Calculated properties

Formula	Space group	System	Theory	Remark	Result
Al3 In1 P4	P-43m, No. 215	Ni on the Al site (Ni_Al), atomically ordered alloy	HSE06	this method missed its lab check on levels	emission FWHM at room temperature for electron capture in charge state 0 0.26 eV
MgZn3Se4	P-43m	interstitial W, an ordered alloy	HSE06	a lower state may be missing; this method missed its lab check on levels	emission FWHM at room temperature for electron capture in charge state +3 0.29 eV
Al7 N8 Sc1	Cm, No. 8	Ce on the Sc site (Ce_Sc), atomically ordered alloy	DD-RSH-CAM	not checked against measurements	emission FWHM at room temperature for hole capture in charge state 0 0.69 eV
sphalerite (ZnS)	-	Si on the S site (Si_S)	HSE06	-	emission FWHM at room temperature for hole capture in charge state -1 0.38 eV
C1 N4 Si2	Aea2, No. 41	W on the Si site (W_Si)	DD-RSH-CAM	-	emission FWHM at room temperature for electron capture in charge state +1 0.78 eV
Al3 As4 In1	P-43m, No. 215	Na on the In site (Na_In), atomically ordered alloy	HSE06	not converged with the cell's size	emission FWHM at room temperature for electron capture in charge state -1 0.34 eV
B-Nb2O5	C2/c	vanadium (V, which isn't a vacancy) on Nb's site	HSE06	this method missed its lab check on levels	emission FWHM at room temperature for hole capture in charge state -1 0.74 eV
zinc-blende AlP	F-43m, No. 216	Mn on the Al site (Mn_Al)	DD-RSH-CAM	this method missed its lab check on levels	emission FWHM at room temperature for electron capture in charge state 0 0.25 eV
InAlP2	P-4m2	C on Al's site	DD-RSH-CAM	a charge may not be stable; this method missed its lab check on levels	emission FWHM at room temperature for hole capture in charge state 0 0.49 eV
MgZnSe2	P-4m2	Ag on Zn's site, an ordered alloy	HSE06	-	emission FWHM at room temperature for electron capture in charge state 0 0.28 eV
MgAl2O4 spinel	Fd-3m, No. 227	Be on the Mg site (Be_Mg)	DD-RSH-CAM	-	emission FWHM at room temperature for electron capture in charge state +1 0.94 eV
Zn4SeS3	P-43m	Hf on Zn's site, an ordered alloy	DD-RSH-CAM	-	emission FWHM at room temperature for hole capture in charge state +1 0.35 eV
cubic La2O3	Ia-3	interstitial Ru	DD-RSH-CAM	a lower state may be missing; this method missed its lab check on levels	emission FWHM at room temperature for electron capture in charge state +3 0.65 eV
GaAl3P4	P-43m	interstitial N, an ordered alloy	DD-RSH-CAM	a lower state may be missing; this method missed its lab check on levels	emission FWHM at room temperature for hole capture in charge state -1 0.47 eV